Computed values

- orthorhombic Mg₂PdO₄ (No. 65): r2SCAN meta-GGA high-frequency edge of the phonon DOS 681 cm-1, highest LO phonon frequency at Γ 681 cm-1, arithmetic mean of the phonon frequencies 399 cm-1, Debye temp. (from avg. phonon frequency) 766 K, largest frequency gap in the phonon band structure 0 cm-1, zero-point energy 74.3 meV atom⁻¹
- AgSH (Aem2): r2SCAN+rVV10 high-frequency edge of the phonon DOS 2557 cm-1, highest LO phonon frequency at Γ 2556 cm-1, arithmetic mean of the phonon frequencies 499 cm-1, Debye temp. (from avg. phonon frequency) 957 K, largest frequency gap in the phonon band structure 1874 cm-1, zero-point energy 92.8 meV atom⁻¹
- Ca2ScTaO6 (P21/m): r2SCAN meta-GGA high-frequency edge of the phonon DOS 828 cm-1, arithmetic mean of the phonon frequencies 340 cm-1, Debye temp. (from avg. phonon frequency) 652 K, largest frequency gap in the phonon band structure 109 cm-1, zero-point energy 63.2 meV atom⁻¹, constant-volume specific heat capacity at 298 K 0.487 kJ/(kg K)
- orthorhombic K₂VAs₂ (No. 72): r2SCAN+rVV10 (remark: may be too low, without LO-TO splitting) high-frequency edge of the phonon DOS 356 cm-1